According to RPBE-D3//r2SCAN+rVV10, Si(nPr)(OMe)3 adsorbed on α-cristobalite SiO2(101) with 2.4 OSiMe3 and 2.4 OH per nm² (undissociated, 0.61 molecules/nm²) (remark: not checked against measurements; distant slab atoms move, so it may depend on the cell's size; one of several forms of this termination) has an adsorption energy (negative if bound) of -0.64 eV.